Simulation summary

1. hafnium oxide (space group #29), substitutional titanium impurity at the hafnium site next to a native oxygen interstitial, charge +1, spin 1/2, about C1 symmetry, nucleus: O with 1 Ti at 2.04 Å and 2 Hf at 2.04 to 2.17 Å, 2.43 Å from the atom with the most spin: DFT-HSE06 (remark: this charge is never the stable one; the electron may be partly the host's own) ¹⁷O HFC principal value A$_{ii}$ (lowest in magnitude) 1.90 MHz, ¹⁷O principal hyperfine coupling constant (middle by magnitude) 2.45 MHz, ¹⁷O A-tensor eigenvalue of largest magnitude -12.5 MHz, core-polarization contribution to the ¹⁷O isotropic hyperfine coupling constant 3.78 MHz
2. beta-gallium oxide (space group #12), substitutional aluminum impurity at the gallium site next to a substitutional lithium impurity at the gallium site, charge 0, spin 1, on the Ga site with 4 O at a mean 1.84 Å and the Ga site with 6 O at a mean 2.00 Å, about C1 symmetry, nucleus: O with 1 Ga at 1.90 Å, 1 Al at 1.94 Å and 1 Li at 1.98 Å, 3.06 Å from the atom with the most spin: DFT-HSE06 ¹⁷O HFC principal value A$_{ii}$ (lowest in magnitude) 32.7 MHz, ¹⁷O principal hyperfine coupling constant (middle by magnitude) 34.2 MHz, ¹⁷O A-tensor eigenvalue of largest magnitude -154 MHz, core-polarization contribution to the ¹⁷O isotropic hyperfine coupling constant 53.2 MHz
3. α-alumina, substitutional technetium impurity at the aluminum site, charge +2, spin 1, about C1 symmetry, nucleus: O with 3 Al at 1.88 to 2.04 Å and 1 Tc at 1.93 Å, 1.93 Å from the atom with the most spin: DFT-HSE06 ¹⁷O HFC principal value A$_{ii}$ (lowest in magnitude) -6.83 MHz, ¹⁷O principal hyperfine coupling constant (middle by magnitude) 7.09 MHz, ¹⁷O A-tensor eigenvalue of largest magnitude -11.6 MHz, core-polarization contribution to the ¹⁷O isotropic hyperfine coupling constant 7.37 MHz